Simulation summary

Task: estimate the DFT (PBEsol) result for an In atom occupying a Si lattice site in GeSiO4 [I-4] (12.5% In).
Answer: calculated maximum bandgap in the neighbourhood of the Fermi energy 4.005 eV and calculated electronic gap between occupied and empty levels 0.072 eV